First-principles data

Compound  Symmetry  System  Method  Remark  Result
WOS(100) surface  Cmmm  6.9 Å film  PW91  -  electron work function 5.1 eV
diplatinum silicide  I4/mmm  neutral Pt monovacancy (VPt), 24-atom cell, Si-rich  PET-OMat-S (machine-learned potential)  -  formation energy E_f 0.6 eV
ordered Mg0.5Hg0.5In2S4  F-43m  -  PET-MAD-S 1.6 (machine-learned potential)  -  bulk elastic modulus 71 GPa
Sn3C2Ge  P3m1  (11-20) surface, 5.7 Å film  DFT (PBEsol)  -  electron work function 4.2 eV
Ni3Ga2Sb2  C2/m  -  MACE-MPA-0 (machine-learned potential)  without LO-TO splitting  highest-frequency Γ mode without LO–TO splitting 214 cm-1
GaAl2As2P(11-20) surface  P3m1  7.9 Å film  PBEsol+D3(BJ)  -  EA 4.2 eV
SmAgCu4  F-43m  Pb incorporated on the Ag sublattice (PbAg), 1 in 4  DFT (PBEsol)  not the ground state  cell length a 7.151 angstrom; average nearest-neighbor distance at the 16-coordinate dopant site 3.033 angstrom; volume change per atom 2.010 %
TiGa3  Pm-3m  neutral Ti-on-Ga antisite (TiGa), 32-atom cell  r2SCAN meta-GGA  -  density of states within about 0.4 eV of the Fermi energy 0.467 states/eV per atom
orthorhombic nickel germanide(100) surface  Pnma  8.0 Å film  DFT (PBEsol)  -  density of states within about 0.2 eV of the Fermi energy 0.575 states/eV per atom
ordered Zr0.5Ti0.5N  Cmmm  neutral Zr monovacancy (VZr) (site 1 of 2), 32-atom cell, from the pure elements  DFT (PBEsol)  doubtful  formation energy E_f 3.4 eV
SrAl2Si2(11-20) surface  P-3m1  8.4 Å film  DFT (PBE)  -  EA 3.2 eV
ordered AlAs0.5Sb0.5  R3m  -  PET-OMat-S (machine-learned potential)  -  average volume per atom 27 Å³/atom
PbCdTe2  R-3m  (11-20) surface, 11.2 Å film  r2SCAN+rVV10  -  surface formation energy 0.5 J m-2
ordered Mg0.6Zn0.4O(110) surface  I4/mmm  4.2 Å film  WC  -  EA 2.6 eV
Lu2Zn17  R-3m  Ga substituting for Zn (10-fold site), 1 in 34  r2SCAN meta-GGA  -  density of states within about 0.4 eV of the Fermi energy 0.199 states/eV per atom
CdSnS2  R3m  two-dimensional crystal, 1 layer  PET-OMat-S+D3(BJ) (machine-learned potential)  -  formation energy from the elements -0.3 eV per atom